Computed values

Q: What does r2SCAN meta-GGA give for BaYTl2 in P4/mmm?
A: The Ba 5p electron count per atom (filled states) is 5.9, the occupied Ba 5p band centre relative to EF is -14.46 eV, the Y 4d electron count per atom (filled states) is 1.9, the occupied Y 4d band centre relative to EF is -2.14 eV, the Tl 6s electron count per atom (filled states) is 1.5 and the occupied Tl 6s band centre relative to EF is -6.65 eV.

As measured, NbCo2 (Fd-3m) has a formation enthalpy of -13.7 kcal/mol (298 K).
Task: estimate the r2SCAN meta-GGA result for cubic Laves phase NbCo₂.
Answer: formation energy per atom -0.1 eV atom⁻¹